Simulation summary

antipolar orthorhombic (Pbca) ZrO2 with Mg on 6.25% of the cation sites and compensating vacancies on 3.12% of the O sites, clamped to the polar phase's (111) plane at 0% biaxial strain, in its own lowest orientation, one quasi-random Zr30Mg2O62 cell by r2SCAN+rVV10 → effective coordination number of Mg 5.6, mean bond length of Mg 2.127 Å, effective coordination number of Zr 6.7, mean bond length of Zr 2.147 Å, effective coordination number of O 3.4, mean bond length of O 2.146 Å